Calculated properties

MgK$_{2}$Cl$_{2}$I$_{2}$ (space group I4/mmm, #139) | r2SCAN+rVV10 | calculated widest gap in the density of states around E$_{F}$ 4.334 eV | calculated highest occupied to lowest unoccupied eigenvalue gap 4.334 eV
RbTe (space group Pbam, #55), neutral native Te interstitial, calculated in a cell of 32 atoms | MS0 | calculated widest gap in the density of states around E$_{F}$ 1.332 eV | calculated highest occupied to lowest unoccupied eigenvalue gap 1.332 eV
PdCaO$_{3}$ (space group Cmcm, #63), N substituting for O (5-fold site), 1 out of 30 | DFT-HSE06 | calculated widest gap in the density of states around E$_{F}$ 2.522 eV | calculated highest occupied to lowest unoccupied eigenvalue gap 2.522 eV | net magnetic moment of the simulation cell (spin only) 1 μB | maximum site-projected spin moment 0.770 μB
AlIn$_{3}$P$_{2}$Sb$_{2}$ (space group Amm2, #38), neutral antisite P on the Sb sublattice (next to 2 Al and 2 In), calculated in a cell of 32 atoms | DFT-r2SCAN | calculated widest gap in the density of states around E$_{F}$ 0.365 eV | calculated highest occupied to lowest unoccupied eigenvalue gap 0.365 eV
CrInBF$_{6}$ (space group P1, #1) | DFT-r2SCAN | calculated widest gap in the density of states around E$_{F}$ 1.835 eV | calculated highest occupied to lowest unoccupied eigenvalue gap 1.835 eV
SrGa4O7 (space group C2/c), Ti substituting for Ga (site 1 of 2), 1 in 8 | PBE0 | calculated widest gap in the density of states around E$_{F}$ 3.283 eV | calculated highest occupied to lowest unoccupied eigenvalue gap 2.190 eV | net magnetic moment of the simulation cell (spin only) 1 μB | maximum site-projected spin moment 0.695 μB
tavorite-type FeLiSO$_{4}$F, Te substituting for S, 1 out of 4 | HISS (remark: doubtful) | calculated widest gap in the density of states around E$_{F}$ 2.236 eV
In$_{7}$Te$_{10}$ (space group R32, #155) | r2SCAN+rVV10 | calculated widest gap in the density of states around E$_{F}$ 1.351 eV | calculated highest occupied to lowest unoccupied eigenvalue gap 1.351 eV
Ag2VPO6 (space group C2/m), Ta substituting for V, 1 in 4 | DD-r2SCANH | calculated widest gap in the density of states around E$_{F}$ 3.296 eV | calculated highest occupied to lowest unoccupied eigenvalue gap 3.296 eV
Sn$_{2}$BaCs$_{2}$Te$_{4}$ (space group C2/m, #12), neutral Te vacancy (7-fold site), calculated in a cell of 27 atoms | sX-LDA | calculated widest gap in the density of states around E$_{F}$ 0.867 eV | calculated highest occupied to lowest unoccupied eigenvalue gap 0.867 eV
Cu$_{2}$Sc$_{6}$O (space group P2$_{1}$/c, #14) | PBE0 | calculated widest gap in the density of states around E$_{F}$ 0.785 eV | calculated highest occupied to lowest unoccupied eigenvalue gap 0.785 eV
Cd4Hg2Se5Te (space group Cm), neutral Se vacancy (site 3 of 5), 36-atom cell | DFT-PBEsol | calculated widest gap in the density of states around E$_{F}$ 0.301 eV | calculated highest occupied to lowest unoccupied eigenvalue gap 0.301 eV
reidite (ZrSiO4) (space group I41/a), Ge substituting for Si, 1 in 8 | ωB97X | calculated widest gap in the density of states around E$_{F}$ 11.42 eV | calculated highest occupied to lowest unoccupied eigenvalue gap 11.42 eV; vs lab value: undoped ZrSiO4 (amorphous): band gap 6.0 eV
AlIn$_{2}$PSb$_{2}$ (space group P3m1, #156), Ga substituting for In (site 3 of 4), 1 out of 16 | HISS | calculated widest gap in the density of states around E$_{F}$ 0.511 eV | calculated highest occupied to lowest unoccupied eigenvalue gap 0.511 eV
Al$_{2}$InScN$_{4}$ (space group Pmm2, #25) | PBE0-1/3 | calculated widest gap in the density of states around E$_{F}$ 4.278 eV | calculated highest occupied to lowest unoccupied eigenvalue gap 4.278 eV
Ga2AlB3As6 (space group P1), P substituting for As (site 5 of 6), 1 in 24 | mBEEF | calculated widest gap in the density of states around E$_{F}$ 0.924 eV | calculated highest occupied to lowest unoccupied eigenvalue gap 0.924 eV